Computed values

r2SCAN+rVV10 gives AlN with dual cation substitution by Ca (8.33%) and Si (8.33%) in the layered-hexagonal (h-BN-type) phase, layers held planar (in-plane lattice fixed to that of wurtzite (0001) at -1% biaxial strain, one Al40Ca4Si4N48 special quasirandom structure) (remark: not checked against measurements) an energy relative to the wurtzite film of 547.6 meV per formula unit.
r²SCAN gives a hydroxyl's H at an O vacancy holding two H (charge +2) in amorphous phase of In-Ga-Zn-O with 3:1:1 cation stoichiometry (remark: such values missed their lab check, which had only other elements; a learned potential made the glass) a size of the quadrupole coupling C_Q of ²H (mean over 4 sites) of 0.238 MHz, a size of the quadrupole coupling C_Q of ²H (lowest of 4 sites) of 0.204 MHz, a size of the quadrupole coupling C_Q of ²H (highest of 4 sites) of 0.276 MHz and a scatter (1σ) of the size of the quadrupole coupling C_Q of ²H (over 4 sites) of 0.035 MHz.